Computed values

BaSr3Pd in I4mm, (100) surface, 9.1 Å film / PET-OMAD-S (machine-learned potential) / surface energy: 0.32 J/m²
Ru2PtGa3 in P4/mmm, (110) face, 8.6 Å film / GGA-PBEsol / surface energy: 1.65 J/m²
AcLaS4 in Cm, (010) face, 7.7 Å film / GGA-PBEsol / surface energy: 0.64 J/m²
Zr6CO2 in P-31m, (10-10) face, 4.9 Å film / SevenNet-0 (machine-learned potential) / surface energy: 1.03 J/m²
YTaN2 in R-3m, (10-10) face, 4.6 Å film / r2SCAN meta-GGA / surface energy: 2.19 J/m²
BaCu4P2 in R-3m, (10-11) surface, 6.9 Å film / r²SCAN+SOC (remark: doubtful: the cells may differ in a second way, such as a distortion that only some of them made, so their differences needn't come from the stated change) / surface energy: 0.81 J/m²
BaSn2Te3 in P-1, (010) face, 7.0 Å film / DFT-LDA (remark: doubtful: it includes the strain energy of another functional's geometry) / surface energy: 0.58 J/m²
MoCo2Al in P4/mmm, (110) face, 5.7 Å film / DFT-LDA (remark: doubtful: it includes the strain energy of another functional's geometry) / surface energy: 3.11 J/m²
IrRh3 in Pm-3m, (111) face, 10.9 Å film / mBEEF (remark: doubtful: it includes the strain energy of another functional's geometry) / surface energy: 2.19 J/m²
NiCu5 in Amm2, (010) face, 5.0 Å film / EAM (force field) / surface energy: 2.32 J/m²
SnSeTe in Pnma, (010) surface, 4.0 Å film / r2SCAN meta-GGA / surface energy: 0.27 J/m²
GaAlBAs3 in Cm, (010) face, 7.5 Å film / r²SCAN+rVV10 / surface energy: 0.89 J/m²
PtAu4 in I4/m, (101) surface, 6.9 Å film / r2SCAN meta-GGA / surface energy: 1.26 J/m²
Sc4GaC2Sb in P-6m2, (11-20) face, 6.6 Å film / GGA-PBEsol / surface energy: 1.43 J/m²
Zr2CoNi in P21/m, (010) face, 8.0 Å film / HSE12 (remark: doubtful: it includes the strain energy of another functional's geometry) / surface energy: 2.04 J/m²
AlNbC2 in R-3m, (11-20) face, 9.3 Å film / HSE06 hybrid DFT (remark: doubtful: it includes the strain energy of another functional's geometry) / surface energy: 2.85 J/m²
Sc2NiIn2Sn4 in Cmmm, (100) surface, 6.3 Å film / PET-MAD-S 1.6 (machine-learned potential) / surface energy: 0.97 J/m²
CdSbP in C2, (100) face, 4.4 Å film / DFT-LDA (remark: doubtful: it includes the strain energy of another functional's geometry) / surface energy: 0.51 J/m²
Ca2GeS4 in Fddd, (001) face, 11.3 Å film / HISS+SOC (remark: doubtful: it includes the strain energy of another functional's geometry) / surface energy: 0.42 J/m²
ZrIn2Al in I4/mmm, (100) face, 8.2 Å film / HSE06 hybrid DFT (remark: doubtful: it includes the strain energy of another functional's geometry) / surface energy: 1.44 J/m²
NaTl2AlF6 in Fm-3m, (110) face, 5.9 Å film / DFT-LDA (remark: doubtful: it includes the strain energy of another functional's geometry) / surface energy: 0.48 J/m²
TiCo5Al4 in P4/mmm, (101) face, 11.2 Å film / MACE-MPA-0 (machine-learned potential) / surface energy: 2.56 J/m²
uranium tetraaluminide (UAl4) in Imma, (100) face, 4.3 Å film / SevenNet-l3i5 (machine-learned potential) (remark: not the ground state) / surface energy: 1.19 J/m²
CoNi2Sn4 in C2/m, (110) face, 7.6 Å film / GGA-PBEsol / surface energy: 1.32 J/m²